Calculated properties

Ag2 Ba1 Ge1 S1 Se3 [P1, No. 1], +2% uniaxial strain along [100], other dimensions held by DFT-HSE06 → calculated lowest direct bandgap 1.456 eV, ΔE vs. the undeformed cell 1.900 meV atom⁻¹, uniaxial tensile stress (negative in compression) 1.115 GPa
B2 Co2 Ta1 [I4/mmm, No. 139], -2.25% biaxial strain in the (110) plane, other dimensions held by DFT-PBEsol → lowest optical phonon frequency at Γ (imaginary shown as negative) 172.4 cm^-1
potassium tellurite [P321, No. 150] by MACE-MPA-0 (machine-learned potential) (remark: without LO-TO splitting) → highest optical phonon frequency at Γ 722 cm^-1
Cu1 Ga1 Pd1 Ru1 [Pmmm, No. 47] by DFT-r2SCAN → calculated density 10.60 g/cm³, mean nearest-neighbour distance 2.573 angstrom, lattice parameter a 3.034 angstrom, unit-cell parameter b 4.156 angstrom, unit-cell edge length c 4.232 angstrom, mean bond length between the Cu site and its 14 nearest neighbours 2.760 angstrom